First-principles data

DFT-LDA run on Gd,Sc-codoped polar orthorhombic (Pca2_1) Hf0.5Zr0.5O2 with Gd on 3.12% and Sc on 3.12% of the cation sites and compensating vacancies on 1.56% of the O sites, fully relaxed Hf15Zr15GdScO63 supercell, one special quasi-random structure (remark: not checked against measurements) finished: B_VRH = 227 GPa, Hill shear modulus, GH = 106 GPa
DFT (PBEsol) run on polar orthorhombic (Pca21) ZrO2 with Be on 6.25% of the cation sites and compensating vacancies on 3.12% of the O sites, fully relaxed Zr30Be2O62 supercell, one special quasi-random structure (remark: not checked against measurements) finished: B_VRH = 187 GPa, Hill shear modulus, GH = 88 GPa